DFT results

We ran HSE06 on r²SCAN geometries on an O atom (bonded to 3 In at 2.08 to 2.19 Å) in amorphous In2O3 (a-In2O3) (melt-quench model no. 2, without defects) (remark: such values missed their lab check; a learned potential made the glass) and found that its quadrupole coupling C_Q of ¹⁷O is 6.31 MHz. When F⁻-induced Ge–H bond scission in the SiGe model cluster Ge(SiH3)(OH)2–H in water (3 additional explicit water molecules, 1 M etchant, associative mechanism) is calculated with PBE0-D3(BJ)/SMD//B3LYP-D4 (remark: this method missed its lab check; the change with temperature is unreliable; ωB97M-V's barriers for Ge and SiGe are far above those from measured etch rates), the log10 of the Eyring rate per bond in s⁻¹ (80 °C, 1 mol/L of etchant) is -7.4. When the gas-phase dissociation AsEt⁻ → As⁻ + C2H5 is calculated with ωB97M-V//ωB97X-D3(BJ) (remark: not checked against measurements), the dissociation energy at 0 K is 2.26 eV. We ran harmonic transition-state theory on rev-vdW-DF2 on CC(O)O* → CO2* + C* on Mo(110) (remark: this method missed its lab check on barriers) and found that its log10 of the forward rate constant in s⁻¹ (200 °C) is 3.6, its log10 of the forward rate constant in s⁻¹ (300 °C) is 5.4, its log10 of the forward rate constant in s⁻¹ (400 °C) is 6.7 and its log10 of the backward rate constant in s⁻¹ (300 °C, per site at unit coverages) is 0.4. When an O atom (neighbours Zn at 2.02 Å (which has 4 O), Zn at 2.02 Å (4 O), Zn at 2.06 Å (4 O), In at 2.14 Å (4 O); 2.36 Å from the defect) at an O vacancy (charge +1; the missing O was bonded to 2 In and 2 Zn; nearest metals Zn at 1.9 Å, In at 2.0 Å, In at 2.1 Å, Zn at 2.3 Å and Zn at 3.1 Å) in amorphous In-Zn oxide (In:Zn = 1:1) is calculated with LAK on r²SCAN geometries (remark: a learned potential made the glass; it may ionize in a larger cell; this form is never the stable one in HSE06), the net s spin on the atom (in its PAW sphere) is 0.006 electrons and the net p spin on the atom (in its PAW sphere) is 0.047 electrons. When gaseous Hf(SiH3)Cl2 (name: dichloro(silyl)hafnium) is calculated with ωB97M-V//ωB97X-D3(BJ) (remark: not checked against measurements; a ground state's spin is unsure), the adiabatic electron affinity is 1.34 eV. We ran ωB97M-V//ωB97X-D3(BJ) on electron-impact ion-pair formation from gas-phase SnCl2(NH3) producing SnCl2⁻ and NH3⁺ (remark: not checked against measurements) and found that its thermochemical threshold energy at 0 K is 9.43 eV. When TiCl4* + AlH3* → AlH3Cl* + TiCl3* on Al3Ti(110) (Al termination) is calculated with rev-vdW-DF2 (remark: this method missed its lab check), the activation barrier from the separately adsorbed reactants is 0.63 eV. When AlF3 on Ir(111) is calculated with r²SCAN+rVV10//rev-vdW-DF2 (remark: the same calculation in rev-vdW-DF2 missed its lab check on binding energies), the harmonic free energy of adsorption at 10 Pa (200 °C) is -0.46 eV, the harmonic free energy of adsorption at 10 Pa (300 °C) is -0.21 eV and the harmonic free energy of adsorption at 10 Pa (400 °C) is 0.03 eV. We ran PBEsol on monoclinic (P21/c) ZrO2 with Gd on 6.25% of the cation sites and compensating vacancies on 1.56% of the O sites (clamped to the polar phase's (001) plane at +2% biaxial strain, in its own lowest orientation, one quasi-random Zr30Gd2O63 cell) (remark: not checked against measurements) and found that its energy relative to the polar Pca21 film is -72.0 meV per formula unit. When the H interstitial (H_i) in CaF2 (calcium fluoride) (Fm-3m) (charge +1, atom: Ca with 8 F at 2.21 to 2.54 Å and 1 H at 2.26 Å, 2.3 Å from the defect) is calculated with PBEsol ΔSCF on r²SCAN geometries (remark: such values missed their lab check, which had only other elements), the core-level Ca 2p binding-energy shift (relative to the perfect crystal) is 0.64 eV. We ran rev-vdW-DF2 on r²SCAN+rVV10 geometries on the reaction Si-O + HF → Si-F + H-O of one molecule with one Si-O bond in amorphous SiO2 (at one 1.63 Å bond picked as typical, with the attacked Si bonded to 4 O, and the leaving O to 2 Si at an angle of 128° to the bond) (remark: the same calculation in r2SCAN+rVV10 missed its lab check on reaction energies; a learned potential made the glass) and found that its reaction energy (from the free gas and the empty glass, negative if favourable) is 0.32 eV.